DFT results

Br1 Cs1 I1 K1 (#160), +2% uniaxial deformation along [0001], cell otherwise fixed by SCAN+rVV10 → strain energy per atom 1.000 meV per atom, applied uniaxial stress (σ > 0 for tension) 0.399 GPa
Br2 Cl3 I1 K2 S1 (#42) by MACE-MPA-0+D3(BJ) (machine-learned potential) → min. optical phonon freq. at Γ (imag. as negative) -39.12 cm-1
As1 Bi1 Se2 Zr2 (#8) by DFT-LDA → N(E) within ~0.4 eV of E$_F$ 0.202 states/eV per atom, alloy formation enthalpy from the Immm parent compounds ZrAsSe and ZrBiSe -10.42 meV per atom
Hf1 Nb1 V4 (#216) by DFT (PBEsol) → mean atomic volume 15.2 A^3/atom
Mg1 Se2 Sn1 (#166), at 2 gigapascals by HSE06 hybrid DFT → theoretical bandgap energy 0.37 eV
In1 Sn1 Zr2 (#123) by PET-OMAD-S (machine-learned potential) → G$_H$ 36.83 GPa, E$_{Hill}$ 98.70 GPa, elastic tensor component C$_{11}$ 171.3 GPa, elastic tensor component C$_{12}$ 61.14 GPa, elastic tensor component C$_{13}$ 79.44 GPa, elastic tensor component C$_{33}$ 143.0 GPa
Ag2 Ba1 Cl6 Ge1 (#146) by r2SCAN meta-GGA (remark: without LO-TO splitting) → highest-frequency Γ mode without LO–TO splitting 237 cm-1
Ga3 In2 P4 Sb1 (#8) by PET-OMAD-S (machine-learned potential) → G$_H$ 34.74 GPa, E$_{Hill}$ 88.53 GPa, highest Γ-point phonon frequency of the simulation cell 354.8 cm-1, alloy formation enthalpy from the Cm parent compounds In$_5$P$_4$Sb and Ga$_5$P$_4$Sb 9.096 meV per atom, isotropic Poisson ratio (VRH) 0.274, H$_V$ (empirical estimate) 5.246 GPa
Ge1 Mg1 N2 (#166) by PET-OMAD-S (machine-learned potential) → elastic Debye temperature θ$_D$ 818.6 K
Br3 Zn1 (#5), at the lattice parameters of CdBr$_3$ by DFT (PBEsol) → min. optical phonon freq. at Γ (imag. as negative) 22.92 cm-1
Pt1 V4 Zn1 (#123) by DFT (PBEsol) → mean atomic volume 13.5 A^3/atom
TaFePtPd (I-4m2), +1% biaxial strain in the (001) plane by PET-OMat-S (machine-learned potential) → min. optical phonon freq. at Γ (imag. as negative) 118.8 cm-1
Cd1 Se1 Te1 Zn1 (#156), -3% biaxial strain parallel to (0001) by HSE06 hybrid DFT → min. optical phonon freq. at Γ (imag. as negative) 24.58 cm-1
C40 VSi$_2$ by r2SCAN meta-GGA → theoretical bandgap energy 0.00 eV; vs observed: band gap 0 eV (a metal, no gap)
Cd1 Pb4 Se2 Te3 (#160) by DFT (PBEsol) → harmonic mean of the directional hole effective masses 0.179 m₀, G$_H$ 21.61 GPa, E$_{Hill}$ 56.75 GPa, elastic tensor component C$_{11}$ 78.92 GPa, elastic tensor component C$_{12}$ 34.18 GPa
As1 In1 O4 (#65) by HISS → theoretical bandgap energy 3.48 eV